Computed values

Q: What does r²SCAN+rVV10 give for (benzene)(1,3-cyclohexadiene)ruthenium adsorbed on amorphous SiO2 with 4.1 OH per nm² (molecularly adsorbed at 0.69 per nm²) (remark: one small patch, and a learned potential made the glass; the surface is metastable, as it has a lower form)?
A: The shortest nonbonded Ru···H distance between adsorbate Ru and surface H is 2.70 Å and the largest change in Ru–C bond distance upon adsorption is 0.039 Å.

Task: estimate the r²SCAN+rVV10 result for RuCp2 adsorbed on Si(100)-(2×1), with one H on each dimer atom (molecularly adsorbed at 0.85 per nm²).
Answer: shortest nonbonded Ru···H distance between adsorbate Ru and surface H 3.24 Å

Task: estimate the r²SCAN+rVV10 result for Ru(EtCp)2 adsorbed on Si0.5Ge0.5(100), with OH on each dimer's Si and H on its Ge, on alternate sides of the row (molecularly adsorbed at 0.82 per nm²) (remark: one random arrangement of the alloy).
Answer: shortest nonbonded Ru···H distance between adsorbate Ru and surface H 2.63 Å, largest change in Ru–C bond distance upon adsorption 0.018 Å and largest change in C-C bond length on adsorption 0.010 Å

Q: What does r²SCAN+rVV10 give for (benzene)(1,3-cyclohexadiene)ruthenium adsorbed on β-Si3N4(0001) with 6.0 NH2 and 6.0 NH per nm² (molecularly adsorbed at 0.67 per nm²)?
A: The shortest nonbonded Ru···H distance between adsorbate Ru and surface H is 3.24 Å, the largest change in Ru–C bond distance upon adsorption is -0.033 Å and the largest change in C-C bond length on adsorption is -0.015 Å.

Q: What does r²SCAN+rVV10 give for RuCp2 adsorbed on Ge(100)-(2×1), with one OH and one H on each dimer, and every OH on the same side of the row (molecularly adsorbed at 0.78 per nm²)?
A: The shortest nonbonded Ru···H distance between adsorbate Ru and surface H is 2.53 Å and the largest change in Ru–C bond distance upon adsorption is 0.015 Å.